perovskite BaZrO3 with 2 substitutional Y_Zr and 1 V_O in 8 formula units, lowest arrangement found, stress-free, space group Pmm2, pseudocubic axes a ≤ b ≤ c by PBEsol on r²SCAN+rVV10 geometries (remark: not checked against measurements) => average yttrium Born charge along a 2.95 e, average Y Born charge Z* parallel to b 4.54 e, mean Born effective charge Z*cc of Y 4.53 e, average oxygen Born charge along a -2.79 e, average O Born charge Z* parallel to b -2.82 e, mean Born effective charge Z*cc of O -2.85 e